DFT results

When a Zn atom (bonded to 4 O; 4.00 Å from the defect) at an O vacancy (charge 0; the missing O was bonded to 2 In and 1 Ga; nearest metals Ga at 1.2 Å, In at 1.8 Å, In at 2.6 Å, Ga at 3.3 Å and Zn at 3.6 Å) in a-InGaZnO4 (low density, 5.53 g/cc) is calculated with DFT-r2SCAN (remark: not checked against measurements; a learned potential made the glass; with the core hole its sign may differ), the initial-state Zn 1s core-level shift (CLS) from the mean Zn binding energy in the defect-free film is -0.09 eV and the initial-state zinc 1s core-electron binding energy minus that of the same atom without the defect is 0.07 eV.